Crystal; System; Theory; Remark; Piezoelectric modulus e33 [C/m²]; Piezoelectric modulus e31 [C/m²]; Piezoelectric modulus e32 [C/m²]; Piezoelectric modulus e15 [C/m²]; Piezoelectric modulus e24 [C/m²]
O-deficient orthorhombic Pca2_1 ZrO₂ with uncompensated vacancies on 3.12% of the O sites; fully relaxed Zr₃₂O₆₂ supercell, single-domain, x_1 along the long axis and x_3 along P, with P referenced to fluorite; r²SCAN; not checked against measurements; -1.82; -1.70; -1.82; -0.27; 0.72